InBP2 [P3m1]
functional: MACE-MPA-0 (machine-learned potential)
elastic constant C44: 21.77 GPa
Poisson's ratio (Hill average): 0.350
Vickers hardness (empirical estimate): 3.539 GPa
longitudinal speed of sound in a polycrystal: 4.886 km/s
transverse speed of sound in a polycrystal: 2.346 km/s
elastic Debye temperature: 298.1 K

Zn4SSeTe2 [Cm, no. 8], Te_S[0], 32-atom supercell
functional: r2SCAN meta-GGA
theoretical widest gap near the Fermi level: 1.720 eV
theoretical gap between filled and empty levels: 1.720 eV

Pt2CdZn, (110) film, about 8 Å thick, with In for the outermost Cd
functional: DFT (PBEsol)
mean distance to the nearest neighbour: 2.656 Å
height between the outermost atoms: 6.712 Å
distance from a replaced site to the nearest atom of the rest of the film: 2.848 Å

CdMg$_{3}$Se$_{4}$ [P$\bar{4}$3m]
functional: r2SCAN+D3(BJ)
remark: doubtful: it includes the strain energy of another functional's geometry
formation energy: -1.3 eV per atom

K$_{3}$As [P6$_{3}$/mmc], Si$_{\mathrm{As}}$ center, 1 in 6
functional: DFT (PBEsol)
lattice constant a: 5.777 Å
lattice constant c: 10.32 Å
mean distance from the doped site to its 11 nearest neighbours: 3.633 Å
change in volume per atom: 2.194 %

rutile GeO2 [P42/mnm], (001) surface, 7.2 Å film
functional: DFT (PBEsol)
surface energy: 2.3 J/m²

antifluorite Rb$_{2}$S, (111) surface, 18.1 Å film
functional: DFT (PBE)
surface energy: 0.1 J/m²

MgSiTe3 [R3m], two-dimensional (2D) nanosheet, 1L
functional: DFT-LDA
density of states within about 0.2 eV of the Fermi level: 0.442 states/eV per atom